Calculated properties

LaScInN3 (P2/m) | HSE06 hybrid DFT | energy of formation -0.88 eV/atom
InGa3PBi3 (Pmm2) | SCAN (remark: doubtful: it includes the strain energy of another functional's geometry) | energy of formation -0.03 eV/atom
ScGaN2 (P-3m1) | DFT-LDA (remark: doubtful: it includes the strain energy of another functional's geometry) | energy of formation -1.33 eV/atom
Rh2Sn3Si (Fmm2) | WC (remark: doubtful: it includes the strain energy of another functional's geometry) | energy of formation -0.38 eV/atom
Al4BAs5 (R3m) | revTPSS (remark: doubtful: it includes the strain energy of another functional's geometry) | energy of formation -0.23 eV/atom
Fr2Rb2Ag4TeSe3 (Cm) | GGA-PBEsol | energy of formation -0.62 eV/atom
KAlSeTe (I212121) | r2SCAN+D4 (remark: doubtful: it includes the strain energy of another functional's geometry) | energy of formation -1.08 eV/atom
Ge6S2Se3Te (P2/m) | MACE-MPA-0 (machine-learned potential) | energy of formation -0.18 eV/atom
BaSrCdB2O6 (Cm) | vdW-DF-C09 (remark: doubtful: it includes the strain energy of another functional's geometry) | energy of formation -2.71 eV/atom
MoAl2Cu (Pmmm) | r2SCAN meta-GGA | energy of formation -0.14 eV/atom
Si3Ge2Sn (I-4m2) | r2SCAN+rVV10 | energy of formation 0.07 eV/atom
W2AlGaS8 (Cm) | vdW-DF3-opt2 | energy of formation -0.73 eV/atom
Y3LuAl4 (Im-3m) | GGA-PBEsol | energy of formation -0.42 eV/atom
TaIn2F8 (C2/m) | r2SCAN+rVV10 | energy of formation -2.87 eV/atom
RbLiGeF6 (P312) | SCAN+rVV10 | energy of formation -3.00 eV/atom
TlMgRhI6 (P312) | GGA-PBEsol | energy of formation -0.77 eV/atom